Calculated properties

crystal  symmetry  case  functional  remark  result
SiTe (011)  Pnma  -  r2SCAN  -  ionization potential (IP) 4.66 eV
ScInTe<sub>3</sub>  Cmc2<sub>1</sub>  -  r2SCAN  -  r2SCAN electron-phonon coupling constant λ at a doping of 0.1 holes per atom 0.30; logarithmic average phonon frequency ω<sub>log</sub> at 0.1 holes per atom in r2SCAN 6.9 meV; superconducting critical temperature T<sub>c</sub> at a hole doping of 0.1 per atom (anisotropic theory, r2SCAN) 0.0 K; SC transition temperature (r2SCAN, hole-doped, 0.1 h⁺/atom) 0.0 K
InZr<sub>4</sub>Te<sub>8</sub>  R-3m  -  the bands' velocities (r²SCAN, with PBEsol's spin-orbit correction)  -  r2SCAN plasma frequency 1.87 eV
Sr2Cu3O5  Cmmm  -  r²SCAN+U  -  net spin moment 0.00 Bohr magnetons per atom
Cu<sub>2</sub>SiSe<sub>3</sub>  Cc  -  r²SCAN+rVV10  -  V/N 20.4 Å³/atom
HfMoP  P-62m  -  r²SCAN+rVV10  -  current spin polarization (I<sub>maj</sub> − I<sub>min</sub>)/(I<sub>maj</sub> + I<sub>min</sub>) 0.00 %; root-mean-square band velocity at E<sub>F</sub> 3.51 10⁵ m/s; lowest Drude plasma frequency in any crystal direction 2.12 eV; ρλ product 27.6 10⁻¹⁶ Ω m²; ρλ along the best axis 16.8 10⁻¹⁶ Ω m²; ρλ along the worst axis 40.5 10⁻¹⁶ Ω m²
orthorhombic La<sub>2</sub>Ti<sub>2</sub>O<sub>7</sub>  Cmc2<sub>1</sub>  -  the Bethe-Salpeter equation for an X-ray absorption spectrum (on r²SCAN's bands)  at one of O's 7 sites  BSE absorption cross-section at the first O K-edge peak 1.45 Mb
BiZnO<sub>3</sub>  R3  -  r2SCAN  -  lattice contribution to the thermal conductivity at 300 K, maximized over direction (Boltzmann equation, r2SCAN functional) 2.04 W/m·K
Mg<sub>3</sub>Ir<sub>2</sub>P<sub>2</sub> (130)  Cmcm  -  r2SCAN  -  WF 4.19 eV
YTaB<sub>4</sub>  Pbam  no spin  r2SCAN  -  mass density 7.92 g/cm3; crystal binding energy relative to isolated atoms 6.83 eV/atom; D(E<sub>F</sub>) 0.132 per eV per atom
Bi<sub>2</sub>ScSe<sub>4</sub>Cl  C2/m  -  strained cells' stresses (r²SCAN+rVV10)  -  longitudinal elastic modulus (AMSET input) 63 GPa
Sc<sub>3</sub>Ir<sub>2</sub>  P-3m1  element: Sc  r2SCAN  -  average screening contribution to the Sc 2p3/2 shift 0.45 eV
Chevrel phase LiMo<sub>6</sub>Se<sub>8</sub>  -  -  r2SCAN  -  E<sub>form</sub> -0.69 eV/atom
HgAlSbTe  R3m  -  AMSET without the carriers' screening of phonons (r²SCAN's bands fitted to HSE06's, with spin-orbit coupling)  -  ratio of POP to total scattering rate for electrons in the pristine crystal at T = 600 K 96 %; ratio of the maximum n-type power factor along the best axis to the worst-axis power factor at the same carrier concentration (AMSET, 600 K) 1.3; maximum n-type power factor along the best axis at 600 K (AMSET) 6.2 μW/(cm K²); AMSET n-type conductivity at 600 K for n = 10¹⁹ cm⁻³ 495 S/cm; μ<sub>n</sub> from AMSET at 600 K and 10¹⁹ electrons/cm³ 309 cm² V⁻¹ s⁻¹
Ti<sub>5</sub>As<sub>3</sub> (011)  Pnma  -  r2SCAN  -  surface energy γ 1.34 J/m^2
chalcopyrite ZnSiAs<sub>2</sub>  -  -  r²SCAN+rVV10  -  maximum acousto-optical figure of merit n⁶p²/(ρv³) for longitudinal sound waves 43.10 10⁻¹⁵ s³/kg; largest Brillouin scattering figure of merit n⁷p²/ρv 183.2 10⁻⁹ m² s/kg; pressure coefficient of the mean refractive index -12.59 10⁻³ per GPa; stress-optical constant C<sub>max</sub> 29.9 per TPa
MgRuSn<sub>2</sub>  Cmcm  -  r2SCAN  -  shear elastic modulus 47 GPa; Young's modulus (Y) 121 GPa
MgSb2  I4122  -  r2SCAN  -  net spin moment 0.00 Bohr magnetons per atom
CuAl<sub>3</sub>Sb<sub>2</sub>Te<sub>2</sub>  P-4m2  -  TASK  -  theoretical E<sub>g</sub>,dir^TASK − E<sub>g</sub>,fund^TASK 0.03 eV
chalcopyrite CdSnP2  I-42d  -  AMSET without the carriers' screening of phonons (r²SCAN's bands fitted to HSE06's, with spin-orbit coupling)  -  ratio of POP to total scattering rate for electrons in the pristine crystal at T = 300 K 94 %; ratio of the maximum n-type power factor along the best axis to the worst-axis power factor at the same carrier concentration (AMSET, 300 K) 1.0; maximum n-type power factor along the best axis at 300 K (AMSET) 7.0 μW/(cm K²); AMSET n-type conductivity at 300 K for n = 10¹⁹ cm⁻³ 1082 S/cm; μ<sub>n</sub> from AMSET at 300 K and 10¹⁹ electrons/cm³ 675 cm² V⁻¹ s⁻¹
SrSi<sub>4</sub>O<sub>9</sub>  P321  -  r2SCAN  -  mass density 3.62 g/cm3; formation energy ΔE<sub>cp</sub> relative to the most competing phases 49 meV per atom; crystal binding energy relative to isolated atoms 6.35 eV/atom
ordered Cd<sub>0.2</sub>Zn<sub>0.8</sub>Se  I-4m2  -  ensemble Monte Carlo (on r²SCAN's valleys corrected by HSE06)  -  average electron transit velocity for the first 50 nm traveled in a 100 kV/cm field 3.41 10⁷ cm/s; electron drift velocity under an applied field of 100 kV/cm 0.86 10⁷ cm/s
ZnHPO4·H2O  P-1  (001) surface  r²SCAN+rVV10  -  surface energy γ 0.37 J/m^2
matlockite-type GdOCl  -  -  r2SCAN  -  K<sub>0</sub> 81 GPa
Mg2NiIr5B2  P4/mbm  -  r2SCAN  -  K<sub>0</sub> 243 GPa
HfGa<sub>4</sub>C<sub>4</sub>  P-3m1  -  Meep, on r²SCAN  -  wire-grid polarizer extinction ratio at 365 nm 15.3 dB; pass-axis transmittance of the wire grid at 365 nm 75 %
PbNb<sub>6</sub>Te<sub>8</sub>  P-3  -  r2SCAN  -  E<sub>form</sub> -0.49 eV/atom
Ni3(O2)4  R-3  -  r2SCAN  -  K<sub>0</sub> 145 GPa
NaGe<sub>2</sub>N<sub>3</sub>  Cmc2<sub>1</sub>  -  r²SCAN, of the electrons alone, at long wavelengths  -  optical anisotropy Δn 0.088; index of refraction (n) 2.160
HgBeS2  I-42d  -  Boltzmann equation in r²SCAN  -  off-diagonal fraction κ<sub>OD</sub>/κ<sub>L</sub> at 300 K (BTE, r2SCAN) 9.60 %; anisotropy factor κ<sub>lat</sub>(max)/κ<sub>lat</sub>(min) at T = 300 K from the BTE with the r2SCAN meta-GGA 1.17; κ<sub>lat</sub> along the lowest-conductivity axis (T = 300 K, BTE, r²SCAN) 1.82 W/m·K; mean phonon Γ/ω at 300 K (r2SCAN BTE) 3.03 %; Tr(κ<sub>L</sub>)/3 at 300 K from DFT (r2SCAN) and the Boltzmann transport equation 2.03 W/m·K
YTh<sub>3</sub>  C2/m  -  r2SCAN  -  V/N 32.2 Å³/atom
Dy<sub>2</sub>MnPtO<sub>6</sub>  P2<sub>1</sub>/c  -  r²SCAN+U  -  mass density 9.42 g/cm3; formation energy ΔE<sub>cp</sub> relative to the most competing phases 86 meV per atom